First-principles data

## α-quartz SiO2, point defect H_i, charge 0, spin 1/2, about C2 symmetry, nucleus: O with 2 Si at 1.61 Å, 2.31 Å from the atom with the most spin, mean of 2 alike
r2SCAN on HSE06 geometries results
remark: this charge is never the stable one; in a test radical the isotropic part was over 25% off the all-electron value
a_iso(¹⁷O): -34.8 MHz
uniaxial hyperfine constant b of the oxygen-17 nucleus (A∥ = a + 2b): -4.99 MHz